First-principles data

HZO in Pc, Hf-site Pt, net magnetization 0 μB (q = 0), 1 μB (q = -1) by r²SCAN -> configuration coordinate displacement ΔQ for the 0/-1 transition 3.97 amu^½ Å, max. atomic displacement, 0/-1 0.45 angstrom
monoclinic HfO2 in P21/c, Rh on Hf's site, net spin 1 μB at charge -2 and 0 μB at charge -3, in a metastable form at charge -3 by DD-r²SCAN -> configuration coordinate displacement ΔQ for the -2/-3 transition 7.77 amu^½ Å, max. atomic displacement, -2/-3 1.02 angstrom
β-gallium(III) oxide in C2/m, Ga-site Cr, on Ga bonded to 4 O at 1.84 Å on average, magnetization 0 μB per cell at charge +3 and 1 μB per cell at charge +2 by HISS -> configuration coordinate displacement ΔQ for the +3/+2 transition 2.21 amu^½ Å, max. atomic displacement, +3/+2 0.16 angstrom
beta-silicon nitride, Si-site Pd, net magnetization 2 μB (q = -2), 1 μB (q = -3) by DD-r²SCAN -> configuration coordinate displacement ΔQ for the -2/-3 transition 4.69 amu^½ Å, max. atomic displacement, -2/-3 0.41 angstrom
α-quartz silicon dioxide in P3_221, interstitial Ir atom, net magnetization 1 μB (q = 0), 0 μB (q = -1) by HISS -> configuration coordinate displacement ΔQ for the 0/-1 transition 6.35 amu^½ Å, max. atomic displacement, 0/-1 0.38 angstrom
wurtzite GaN in P63mc, N on Ga's site, net spin 0 μB at charge 0 and 1 μB at charge -1, in a metastable form at charge 0 by HISS -> configuration coordinate displacement ΔQ for the 0/-1 transition 2.32 amu^½ Å, max. atomic displacement, 0/-1 0.28 angstrom
cubic indium(III) oxide, In-site Li, on In bonded to 6 O at 2.19 Å on average, magnetization 1 μB per cell at charge -1 and 0 μB per cell at charge -2 by HISS (remark: one charge is never the lowest (negative U)) -> configuration coordinate displacement ΔQ for the -1/-2 transition 3.32 amu^½ Å, max. atomic displacement, -1/-2 0.20 angstrom
monoclinic zirconium dioxide, Zr-site Si, net magnetization 1 μB (q = -1), 0 μB (q = -2) by HSE06 -> configuration coordinate displacement ΔQ for the -1/-2 transition 1.72 amu^½ Å, max. atomic displacement, -1/-2 0.14 angstrom
diamond cubic Si in Fd-3m, C on Si's site next to a vacancy of Si, net spin 1 μB at charge +1 and 0 μB at charge 0 by DD-r²SCAN (remark: the spin is unsure; may be a broken-symmetry spin state) -> configuration coordinate displacement ΔQ for the +1/0 transition 3.56 amu^½ Å, max. atomic displacement, +1/0 0.35 angstrom
C in Fd-3m, Ru on C's site, net spin 1 μB at charge +1 and 0 μB at charge 0 by r²SCAN (remark: one charge would lose its carrier to a band) -> configuration coordinate displacement ΔQ for the +1/0 transition 0.24 amu^½ Å, max. atomic displacement, +1/0 0.02 angstrom
4H-silicon carbide in P6_3mc, interstitial Ag atom, net magnetization 0 μB (q = +1), 1 μB (q = 0) by r²SCAN (remark: one charge is never the lowest (negative U)) -> configuration coordinate displacement ΔQ for the +1/0 transition 8.49 amu^½ Å, max. atomic displacement, +1/0 0.77 angstrom
V_O near the interfaces of a HfO2/SiO2 bilayer on Si(001), 2.2 Å deep in a-SiO2 on the lower Si(001) face, interface 4, 2 Si neighbours by HSE06 (remark: one site in one model; one charge is only metastable; a nearby site is lower; a lower state of another sort isn't counted; this method missed its lab check; includes rebonding) -> configuration coordinate displacement ΔQ for the +2/+1 transition 7.3 amu^½ Å
interstitial oxygen near the interface between amorphous SiO2 and the underlying amorphous InGaZnO4, defect 6.2 Å deep in amorphous InGaZnO4 from interface 2, attached to 1 In, 1 O and 1 Zn when its charge is +2, to 2 Ga, 1 In and 1 Zn when it is -2 by HSE06 (remark: one site in one model; a metastable level; the glass itself may hold the carrier; the defect moves or rebonds away from this site; this method missed its lab check; includes rebonding) -> configuration coordinate displacement ΔQ for the 0/-1 transition 24.3 amu^½ Å
zinc-blende SiGe, pair made of a vacant Ge site and Si-site Sb, ordered alloy, total magnetic moment 1 μB for q = 0 and 0 μB for q = -1 by HSE06 (remark: the same atoms are lower as another defect; may be a broken-symmetry spin state; it has rearranged away from the named sites) -> configuration coordinate displacement ΔQ for the 0/-1 transition 9.40 amu^½ Å, max. atomic displacement, 0/-1 0.66 angstrom
aluminum nitride, interstitial C atom, net magnetization 1 μB (q = +1), 2 μB (q = 0) by r²SCAN (remark: the spin is unsure) -> configuration coordinate displacement ΔQ for the +1/0 transition 1.53 amu^½ Å, max. atomic displacement, +1/0 0.26 angstrom
α-Al2O3 in R-3c, P on O's site, net spin 1 μB at charge 0 and 0 μB at charge -1 by r²SCAN -> configuration coordinate displacement ΔQ for the 0/-1 transition 1.21 amu^½ Å, max. atomic displacement, 0/-1 0.12 angstrom